First-principles data

We ran r2SCAN+rVV10 on an isolated slab with 5 metal-atom layers built from bulk P42/nmc HfO2 in the (101) orientation (indexed with a = 3.6 Å, b = 3.6 Å, c = 5.2 Å, (2×1) surface cell, unpassivated) (remark: not checked against measurements; the k-mesh can miss a band edge) and found that its bulk-referenced electron affinity (average of the two surfaces) is 2.50 eV.
We ran HSE06 on r2SCAN+rVV10 geometries on a freestanding (110)-oriented Hf0.5Zr0.5O2 thin film 8 cation layers thick, cut from the ferroelectric orthorhombic Pca2_1 phase ([001] polar axis, layer-by-layer Hf/Zr ordering, biaxial strain ε = -3%, adsorbate-free) (remark: not checked against measurements; it may have no barrier to the lower form; only metastable; the k-mesh can miss a band edge) and found that its bulk-referenced electron affinity (average of the two surfaces) is 1.02 eV.
We ran one-shot HSE06 on r2SCAN+rVV10 orbitals and geometries on a vacuum-separated ZrO2 (001) slab containing 6 cation layers and constructed from the monoclinic structure (space group P21/c) (HCl coverage of 2 per 27 Å² on each side) (remark: not checked against measurements; sensitive to the arrangement of H; the k-mesh can miss a band edge) and found that its bulk-referenced electron affinity (average of the two surfaces) is 4.42 eV.
We ran HSE06 on r2SCAN+rVV10 geometries on a (0001) slab in vacuum with 6 cation layers cleaved from bulk wurtzite AlN (space group P6_3mc) ((2×2) surface cell of 33 Å², F⁻ added to the positive face and H⁺ to the negative face, 3 of each) (remark: not checked against measurements; sensitive to the arrangement of H; the k-mesh can miss a band edge) and found that its electron affinity from the bulk CBM at the positive polar surface is 4.62 eV and its electron affinity of the P− face measured from the bulk EC is -0.91 eV.
We ran one-shot HSE06 on r2SCAN+rVV10 orbitals and geometries on a freestanding anatase (I41/amd) TiO2 (001) slab with 8 cation layers (bare surfaces) (remark: not checked against measurements; one-shot gaps come out too wide in this compound; the k-mesh can miss a band edge) and found that its bulk-referenced electron affinity (average of the two surfaces) is 3.87 eV.
When a free-standing (110) film of 11 cation layers cut from zinc blende (F-43m) ZnO (indexed on a 4.5 × 4.5 × 4.5 Å cell, bare) is calculated with one-shot HSE06 on r2SCAN+rVV10 orbitals and geometries (remark: not checked against measurements; the k-mesh can miss a band edge), the bulk-referenced electron affinity (average of the two surfaces) is 4.79 eV.